{"formula": "4H-carborundum", "case": "Ge substituting for Si neighboring Mg substituting for Si, at the h site of Si and the k site of Si, spin moment 2 μB in charge state 0 and 1 μB in charge state -1", "xc": "r²SCAN", "remark": "the pair isn't bound at some charges; such energies were too low in their lab check", "Eem for electron capture at q = 0 (vertical, if radiative) [eV]": 1.95, "vertical photoionisation energy for electron release from charge state -1 [eV]": 2.35, "vertical emission energy for radiative capture of a hole by the defect in charge state -1 [eV]": 0.25, "vertical optical ionization energy, hole to the valence band, initial charge state 0 [eV]": 0.65}
{"formula": "amorphous In2O3", "case": "O atom (neighbours In at 2.09 Å (which has 4 O), In at 2.22 Å (6 O), In at 2.24 Å (6 O), In at 2.45 Å (6 O)), defect-free, quenched sample 7, 1 eV broadening, energy scale calibrated to ZnO's measured peak", "xc": "LAK with a full core hole on r2SCAN geometries", "remark": "not checked against measurements; a learned potential made the glass", "σ_peak (O K-edge absorption, 1st of 2 peaks) [Mb]": 1.18, "cross section at the 2nd of 2 maxima in the O K-edge NEXAFS [Mb]": 0.55}
{"formula": "Co (cobalt metal)", "sg": "#225", "case": "atomic fluorine adsorbed on the (111) surface, unreconstructed stepped (332) surface, 11.3 Å wide terraces, close-packed B steps with triangular microfacets, F adsorbed in fcc hollows at the terrace center every 7.3 Å parallel to the step, each bound to 3 terrace Co", "xc": "PBEsol", "local magnetic moment on F [μ_B]": 0.1}
{"formula": "second intermediate in the aqueous cleavage of the Si-N bond of Si(SiH3)2(NH2)-NHSiH3 (a cluster model of silicon-rich nitride) by HF2⁻", "case": "3 further explicit waters, etchant at 1 mol/L, associative path; at this point: adduct", "xc": "ωB97M-V/SMD//B3LYP-D4", "Si(central)–N(leaving) Wiberg index": 0.59, "IAO atomic charge at the Si centre [e]": 1.21, "leaving N atom charge (IAO) [e]": -1.15}
{"formula": "non-crystalline SiO2 carrying 4.1 OH per nm² of surface", "case": "surface O atom (bonded to Si, and to Sn of the adsorbate; accepting an H bond from O; 0.4 Å below the adsorbate-free surface's top heavy atom) beside the adsorbed product of the step O-H* + Sn(NMe2)4 → O-Sn(NMe2)3* + HNMe2, adsorbate coverage of 0.69 per nm²", "xc": "r2SCAN on r2SCAN+rVV10 geometries", "remark": "one small patch, and a learned potential made the glass; the surface is metastable, as it has a lower form; the product may have lower forms", "initial-state Bader charge of O (no core hole) [e]": -1.48, "atoms-in-molecules (AIM) charge on O with the core vacancy present and its charge counted [e]": -0.86}
{"formula": "hydroxylated monoclinic ZrO2(-111), with 4.5 bridging OH per nm²", "case": "band of the O-H stretch of OH bonded to Hf and two Zr (one mode per cell) at the reacting site after the step O-H* + O-HfCl3* → (O)2HfCl2* + HCl (earlier: HfCl4 binds at O-H and loses Cl as HCl), 1.3 nm² cell", "xc": "rev-vdW-DF2", "remark": "such values missed their lab check in r2SCAN+rVV10; the product may have lower forms", "vibrational frequency in the harmonic approximation [1/cm]": 3601}
{"formula": "gaseous TeH(hmds)", "case": "name: (bis(trimethylsilyl)amido)hydridotellurium", "xc": "ωB97X-D3(BJ)", "zero-point vibrational energy (ZPVE) [eV]": 6.466}
{"formula": "reaction AlCl3* → AlCl2* + Cl* on Al-terminated γ-TiAl(110) precovered with 4.4 N(CH3)2 per nm²", "case": "slab cell with a surface area of 1.37 nm²", "xc": "harmonic transition-state theory on rev-vdW-DF2", "remark": "this method missed its lab check on clean surfaces' barriers; the surface itself rearranges; the layer rearranges into a higher form than its reference, and a lower one may exist; the saddle has no imaginary mode on a rigid slab; may be too fast, as any rise to the separated fragments isn't counted", "log10 k_fwd (s⁻¹) at 200 °C": 8.7, "log10 k_fwd (s⁻¹) at 300 °C": 9.3, "log10 k_fwd (s⁻¹) at 400 °C": 9.7}
{"formula": "V_N near the Al0.5Ga0.5N/GaN(0001) interface, with the Al0.5Ga0.5N pseudomorphic", "case": "4.1 Å inside the Al0.5Ga0.5N layer from interface 2, the (000-1) N-polar face of GaN meeting Al0.5Ga0.5N, Al_2Ga_2 site", "xc": "HISS", "remark": "one site in one model; a metastable level in HSE06; the same calculation in HSE06 missed its lab check", "+3/+2 CTL relative to the GaN VBM [eV]": 0.81, "+2/+1 CTL relative to the GaN VBM [eV]": 0.77}
{"formula": "gallium zinc oxide (amorphous, 2 Ga per 1 Zn)", "case": "O atom (bonded to 2 Ga and 1 Zn at 1.82 to 1.95 Å), no defects, quench #4", "xc": "r2SCAN with semicore states", "remark": "such values missed their lab check; a learned potential made the glass", "¹⁷O quadrupolar coupling constant C_Q [MHz]": 5.69}
{"formula": "cubic diamond (carbon)", "case": "substitutional Si dopant neighboring H in an interstitial position, spin magnetic moments of 1 and 0 μB in charge states 0 and -1, respectively, metastable in charge state -1", "xc": "HSE06", "remark": "the pair isn't bound at some charges; such values missed their lab check", "Franck–Condon shift dFC in charge state 0, from the geometry of charge state -1 [eV]": 0.15, "Huang–Rhys factor S for relaxation in charge state 0 from the geometry of charge state -1": 1.5, "effective vibrational quantum ħΩ at charge 0 along the generalized coordinate Q between charge states 0 and -1 [meV]": 101, "Franck–Condon shift dFC in charge state -1, from the geometry of charge state 0 [eV]": 0.16, "Huang–Rhys factor S for relaxation in charge state -1 from the geometry of charge state 0": 1.6, "effective vibrational quantum ħΩ at charge -1 along the generalized coordinate Q between charge states 0 and -1 [meV]": 101}
{"formula": "single Au adatom on the Ag(100) surface", "xc": "PBEsol", "remark": "the same calculation in r2SCAN+rVV10 missed its lab check on metal adatoms", "energy change on adsorbing an isolated atom on the surface (negative if bound) [eV]": -3.266}
{"formula": "amorphous InGaZnO4 (a-InGaZnO4)", "case": "In atom (bonded to 6 O; 3.20 Å from the defect) at an O vacancy with one H 2.7 Å away (charge -1; as H on metal; the missing O was bonded to 1 In and 3 Zn; the metals nearest to the vacant site are In at 1.4 Å, Zn at 2.2 Å, Zn at 2.4 Å, Zn at 3.0 Å and In at 3.2 Å)", "xc": "r²SCAN", "remark": "such values missed their lab check, which had only other elements; a learned potential made the glass; metals trap two of the electrons, and in HSE06 such forms are almost never as stable as charge +1; includes a lasting rearrangement of the glass", "¹¹⁵In quadrupolar coupling constant C_Q [MHz]": -117, "electric field gradient asymmetry parameter": 0.64}
{"formula": "MgO (magnesium monoxide)", "sg": "#225", "case": "B substituting for Mg neighboring Sc substituting for Mg, charge +1, spin 1/2, about Cs symmetry, nucleus: Sc with 6 O at 2.04 to 2.19 Å, part of the defect, 3.45 Å from the atom with the most spin", "xc": "r2SCAN on HSE06 geometries", "integrated spin magnetization in the atom's Voronoi volume [electrons]": -0.002}
{"formula": "the reactant complex of the gas-phase protolysis TaClF4 + HCl → TaCl2F3 + HF", "case": "singlet", "xc": "PBE0-D3(BJ)//ωB97X-D3(BJ)", "remark": "not checked against measurements", "enthalpy minus the summed enthalpies of the isolated reactants, all at 298 K [kJ mol⁻¹]": -23.9}
{"formula": "non-crystalline In–Ga–Zn oxide with [In]:[Ga]:[Zn] = 1:2:1", "case": "O atom (of a hydroxyl; neighbours Ga at 1.89 Å (which has 5 O), Zn at 2.00 Å (4 O); H at 0.976 Å; 0.98 Å from the defect) at interstitial H (charge +1; as a hydroxyl; nearest metals Ga at 2.4 Å, Zn at 2.6 Å, Ga at 2.7 Å, Ga at 3.3 Å and In at 3.4 Å)", "xc": "LAK ΔSCF on r2SCAN geometries", "remark": "a learned potential made the glass; without the cell's charged background, about 0.2 eV higher per unit of positive charge", "ΔEB(O 1s) with respect to the pristine-film O average [eV]": 2.11}
{"formula": "the gas-phase abstraction Ga(CH3)3 + CF3 → Ga(CH2)(CH3)2 + CHF3", "xc": "PBE0-D3(BJ)//ωB97X-D3(BJ)", "remark": "the same calculation in ωB97M-V missed its lab check on activation energies", "enthalpy of activation at 298 K (doublet pathway, from separated reactants) [kJ mol⁻¹]": 20.8}
{"formula": "Cl-substituted 2H-WS2 (P63/mmc, 2.08% of S replaced, N_Cl = 7.7×10²⁰ cm⁻³)", "case": "bulk, neutral dopants in a periodic supercell, pristine r2SCAN+rVV10 lattice constants, 3m site symmetry", "xc": "r2SCAN+rVV10", "remark": "not checked against measurements; another form is close in energy, and other methods may prefer it; rough, as the carriers share unlike valleys", "mean normal strain (εxx + εyy + εzz)/3 on freeing the cell [%]": -0.053, "(c − c₀)/c₀ expected on cell optimisation [%]": -0.076, "lattice strain perpendicular to the c axis upon cell relaxation [%]": -0.042, "linear lattice strain per unit dopant concentration [Å^3]": -0.70, "theoretical Eg(strained) − Eg(unstrained) for the dopant-induced lattice strain alone [eV]": -0.003}
{"formula": "bare W(110)", "case": "Zn atom (bonded to 2 C, and to 4 W of the surface) of intact adsorbed ZnEt2, coverage 0.88 per nm²", "xc": "RPBE ΔSCF on r2SCAN+rVV10 geometries", "remark": "not checked against measurements; at best metastable, as a reacted form is lower", "work-function-corrected Zn 2p3/2 core-level shift relative to Zn bonded to 2 C in gaseous ZnEt2 (adsorbate-free surface Φ added) [eV]": -2.43}
{"formula": "Ruddlesden-Popper Sr5Ti4O13 with 1 Pb for Sr in 2 formula units", "case": "stress-free, space group P1, the ideal Ruddlesden-Popper cell's axes a ≤ b", "xc": "LDA", "remark": "the same calculation in PBEsol on the r2SCAN+rVV10 structure missed its lab check", "clamped-ion permittivity ε∞,a": 6.17, "high-frequency dielectric constant along b": 6.13, "high-frequency dielectric constant along c": 5.98}
{"formula": "Bi3SbTe6", "sg": "R-3m", "case": "N on Te's site, an ordered alloy, on the 6c site with 3 Bi neighbours at a mean 3.07 Å", "xc": "r2SCAN+rVV10 with HSE06 band edges + a hydrogenic model with r2SCAN's band mass", "remark": "a lower state may be missing; spin-orbit coupling matters here, and is left out; this method missed its lab check", "(0/-) charge transition level above the VBM [eV]": 0.00, "(0/-) charge transition level below the CBM [eV]": 0.70}
{"formula": "wurtzite zinc monoxide", "case": "Cr substituting for Zn, 1 × 10^20 defects per cm^3, each with charge +1 and 3 unpaired electrons, no phonon scattering by free carriers", "xc": "r2SCAN + T-matrix and Boltzmann transport", "remark": "this method missed its lab check on dopants that give free carriers; the defect's scattering is probably a little low; leaves out scattering by the defect's spin or reorientation; the longest shear waves are probably too slow", "defect contribution to the mean phonon scattering rate at 0.5 THz [ns⁻¹]": 0.11, "defect contribution to the mean phonon scattering rate at 1 THz [ns⁻¹]": 1.6}
{"formula": "Y-for-W substitution in amorphous W64B20N16", "case": "mean value over the sites sampled", "xc": "r²SCAN", "remark": "not checked against measurements; a learned potential made the glass", "E_sub (vs. bulk Y and bulk W) [eV]": 0.65}
{"formula": "c-boron nitride", "case": "C substituting for B neighboring a B vacancy defect, charge -1, spin 1/2, about Cs symmetry, nucleus: C with 4 N at 1.40 to 1.55 Å, part of the defect, 4.05 Å from the atom with the most spin", "xc": "HSE06", "smallest-magnitude principal value of the ¹³C hyperfine tensor [MHz]": 0.38, "¹³C hyperfine tensor eigenvalue with the second-largest absolute value [MHz]": 0.40, "¹³C hyperfine tensor eigenvalue with the largest absolute value [MHz]": 1.51, "core-polarization correction to the ¹³C Fermi-contact hyperfine coupling [MHz]": -0.10}
{"formula": "clean GaAs(001)-c(4×4)β", "case": "reaction H2Se(g) → SeH* + H* (dissociative adsorption) at the two atoms of one dimer (bare As and bare As), the dimer is the middle one of its block, 1.28 nm² cell", "xc": "r2SCAN+rVV10", "ZPE correction to the activation barrier, relative to the adsorbed state [eV]": -0.04, "zero-point vibrational contribution to the energy of the activated complex, relative to the separated reactants [eV]": -0.01, "zero-point energy correction to the adsorption energy before reaction [eV]": 0.03, "zero-point vibrational energy (ZPVE) correction to the reaction energy of the product relative to the separated reactants [eV]": 0.05}
{"formula": "non-crystalline HfF4", "case": "ligand transfer F* + Zn(CH3)2 → CH3* + ZnF(CH3), which hands CH3 to a top Hf atom (originally bonded to 6 F), 1.39 nm² slab cell", "xc": "HSE06-D3(BJ)//r2SCAN+rVV10", "remark": "not checked against measurements; one site of one small amorphous model", "reactant adsorption energy before reaction (negative means binding) [eV]": -0.63, "ΔE (separated reactants → separated products) [eV]": 1.11, "ΔE_rxn (separated reactants → adsorbed products, before desorption) [eV]": -0.63, "ΔE_des of the gaseous product [eV]": 1.75}
{"formula": "aqueous-phase [Mg(C6H4O2)(OH)(H2O)2]−", "case": "trigonal bipyramidal, singlet, ligand bound by 2 phenolic O; ligand, in any protonation state: catecholate", "xc": "ωB97M-V/SMD//B3LYP-D4 with no outer waters", "lowest Wiberg bond order from Mg to the ligand's phenolic O": 0.12, "highest Wiberg bond order from Mg to the ligand's phenolic O": 0.13, "WBO(Mg–OH)": 0.16, "Mg–Ow Wiberg bond index (min)": 0.08, "max Wiberg BO for Mg–aqua bonds": 0.09}
{"formula": "reaction Ti(N(CH3)2)3(Cp)* + H* → Ti(N(CH3)2)2(Cp)* + HN(CH3)2* on Si/Ti-terminated C54-TiSi2(131) (axes a < b < c)", "xc": "harmonic transition-state theory on RPBE//rev-vdW-DF2", "remark": "only an estimate, as no saddle converged", "log10 kb (s⁻¹ per site, unit coverages) at 300 °C": -15.0}
{"formula": "the gas-phase abstraction GaF3 + SiCl3 → GaF2 + SiCl3F", "xc": "PW6B95-D3(BJ)//ωB97X-D3(BJ)", "enthalpy of reaction at 298 K [kJ mol⁻¹]": -131.0}
{"formula": "4H-SiC/SiO2 heterostructure formed on the polar faces", "case": "O atom (bonded to 1 Si at 1.60 Å and 1 Sb at 2.01 Å with an angle of 112°; bonded to the added Sb; 2.9 Å into the amorphous SiO2 from the interface at the Si face (0001) of 4H-SiC) at a Si dangling bond (backed by three O) with Sb in place of the Si (charge 0; 4.8 Å into the amorphous SiO2 from the interface at the Si face (0001) of 4H-SiC) in a stack", "xc": "PBEsol ΔSCF on HSE06 geometries", "remark": "atoms' shifts narrowly missed their lab check; one small model of the interface", "O 1s chemical shift relative to the same atom in the absence of the defect [eV]": -0.95, "O 1s ΔBE, initial-state part (with defect minus without, same atom) [eV]": -0.36, "contribution of final-state screening to the oxygen 1s XPS shift compared with the same atom without the defect [eV]": -0.59}
{"formula": "wurtzite AlN", "sg": "P63mc", "case": "C on Al's site, charge +2, Cs symmetry", "xc": "r²SCAN", "mean C–N distance (defect C to 3 N neighbours) [Å]": 1.417, "net μ_spin [μ_B]": 1}
{"formula": "4-atom Bi cluster on clean beta-phase Mo2N(001)", "case": "most stable structure that is 3D or stands on the surface", "xc": "PBEsol", "remark": "the heaped form may be barely stable, or a saddle", "minimum Bi–Bi distance within the cluster [Å]": 2.75, "d_min to surface Mo [Å]": 2.89, "overall charge state of the cluster from Bader charge analysis [e]": -0.47, "cluster-projected net spin moment, Hirshfeld scheme [μ_B]": 0.0, "cluster/support interaction energy with the isolated cluster kept at its adsorbed geometry (positive for attraction) [eV]": 6.85}